{"compound": "AgCuHgGeSe4", "space_group": "I-4", "method": "r2SCAN+rVV10", "electric field gradient Vzz at Hg [×10²¹ V/m²]": 13.0, "mercury electric field gradient (EFG) asymmetry parameter": 0.00, "magnitude of the Hg quadrupole coupling constant [MHz]": 122, "frequency of the uppermost Hg NQR line [MHz]": 60.9, "electric field gradient Vzz at Ge [×10²¹ V/m²]": -0.17}
{"compound": "Mn3FeN", "space_group": "Cmmm", "method": "r2SCAN with spin–orbit coupling", "MCA constant [MJ/m³]": 0.13, "magneto-crystalline anisotropy energy E_MCA [meV per magnetic atom]": 0.012}
{"compound": "LiBiF6", "space_group": "R-3", "system": "holes", "method": "HSE06 with spin–orbit coupling", "remark": "The holes are so heavy that they may hop rather than move in bands, which the calculation assumes", "peak relaxation-time-normalized power factor at 300 K [×10¹⁰ W/(m K² s)]": 19, "peak relaxation-time-normalized power factor at 600 K [×10¹⁰ W/(m K² s)]": 17, "peak relaxation-time-normalized power factor at 900 K [×10¹⁰ W/(m K² s)]": 15}
{"compound": "C17H16N4", "space_group": "Pc", "method": "r2SCAN+rVV10 shifted to the HSE06 gap", "optical absorption coefficient for vertical transitions at a wavelength of 589 nm [per μm]": 61, "maximum theoretical PV efficiency for a 0.5-micrometer-thick absorber (direct absorption only) [%]": 13.2}
{"compound": "Ag2NiCoF7", "space_group": "Imma", "method": "r2SCAN+U", "4d-projected electron count per Ag site in the occupied bands": 9.9, "band center ε_4d − E_VBM of occupied Ag states [eV]": -1.04, "3d-projected electron count per Ni site in the occupied bands": 8.1, "band center ε_3d − E_VBM of occupied Ni states [eV]": -2.49, "3d-projected electron count per Co site in the occupied bands": 6.7, "band center ε_3d − E_VBM of occupied Co states [eV]": -5.69}
{"compound": "2H delafossite silver aluminum oxide", "system": "electron transport", "method": "r2SCAN with spin–orbit coupling", "S at carrier concentration 1e+21 cm⁻³ and T = 900 K [μV/K]": -75}
{"compound": "Al17O21N3", "space_group": "P1", "system": "C on O's site, site 1a at 0.15 0.9 0.17", "method": "r2SCAN with HSE06 band edges", "remark": "further charges may be stable", "no. of unpaired electrons for defect charge +2": 0.00}
{"compound": "Ca2Pd3PtSb4", "space_group": "P-4m2", "method": "DFT (r2SCAN)", "electric field gradient Vzz at Pt [×10²¹ V/m²]": -1.86, "platinum electric field gradient (EFG) asymmetry parameter": 0.00}
{"compound": "Hf6CrRu5", "space_group": "Immm", "method": "r2SCAN with spin–orbit coupling", "MCA constant [MJ/m³]": 0.44, "magneto-crystalline anisotropy energy E_MCA [meV per magnetic atom]": 0.56}
{"compound": "ZnIrTaO6", "space_group": "P42nm", "method": "DFT (r2SCAN)", "electric field gradient Vzz at Ir [×10²¹ V/m²]": 22.7, "iridium electric field gradient (EFG) asymmetry parameter": 0.15}
{"compound": "CaV2O6", "space_group": "C2/m", "system": "Mo on V's site, in the growth that favours it most", "method": "r2SCAN with HSE06 band edges", "remark": "further charges may be stable", "defect formation energy at mid-gap [eV]": 0.00}
{"compound": "Mg3V2O8 (magnesium orthovanadate)", "space_group": "R-3m", "system": "v_O, site 18h at 0.15 0.85 0.58", "method": "r2SCAN with HSE06 band edges", "remark": "further charges may be stable", "(+2/+1) thermodynamic transition level above the valence band edge [eV]": 2.45, "(+2/+1) thermodynamic transition level below the conduction band edge [eV]": 2.53}
{"compound": "CsPoF6", "space_group": "R-3m", "method": "DFT (r2SCAN)", "separation of the two highest valence bands in the VBM spin channel [eV]": 0.00}
{"compound": "K3BP2", "space_group": "C2/c", "method": "r2SCAN with spin–orbit coupling", "intrinsic Seebeck coefficient at 900 K with DOS scattering [μV/K]": -950}
{"compound": "Ti2FeNiPd2Al2", "space_group": "P-4m2", "method": "r2SCAN with spin–orbit coupling", "MCA constant [MJ/m³]": 0.081, "magneto-crystalline anisotropy energy E_MCA [meV per magnetic atom]": 0.056}
{"compound": "UAu2Al", "space_group": "Pnma", "system": "gold-197 Mössbauer spectra", "method": "DFT (r2SCAN)", "quadrupole splitting (QS) at the Au site [mm/s]": -1.68, "electric field gradient Vzz at Au [×10²¹ V/m²]": -15.4, "gold electric field gradient (EFG) asymmetry parameter": 0.40}